Simulation summary

- Al3CuEr2 in R-3m, +1.6% uniaxial strain along [0001]: DFT-LDA near-Fermi-level density of states (DOS, window half-width ≈ 0.2 eV) 3.945 states/eV per atom, degree of spin polarisation around E_F -86.05 %, maximum site-projected spin moment 2.396 μB, energy relative to the unstrained structure 1.630 meV per atom, axial stress under uniaxial loading (tensile positive) 2.003 GPa
- LaY in P3m1, +0.75% shear strain between [1-100] and [11-20]: r²SCAN near-Fermi-level density of states (DOS, window half-width ≈ 0.2 eV) 1.494 states/eV per atom, energy relative to the unstrained structure 0.088 meV per atom, shear stress τ 0.110 GPa